{"compound": "orthorhombic Ta6CrOsRu4", "space_group": "Immm", "system": "pressurized to 6 GPa", "method": "HSE06", "D(E) averaged from about 0.4 eV below to about 0.4 eV above E_F [states/eV per atom]": 0.611}
{"compound": "In2Al4N5Sb", "space_group": "P3m1", "method": "PBEsol", "D(E) averaged from about 0.4 eV below to about 0.4 eV above E_F [states/eV per atom]": 0.135}
{"compound": "orthorhombic AgAuIn4", "space_group": "Ama2", "method": "PBEsol", "remark": "doubtful", "D(E) averaged from about 0.4 eV below to about 0.4 eV above E_F [states/eV per atom]": 0.327}
{"compound": "cubic Ni2GeS4", "space_group": "Fd-3m", "method": "PBEsol+SOC", "D(E) averaged from about 0.4 eV below to about 0.4 eV above E_F [states/eV per atom]": 0.683}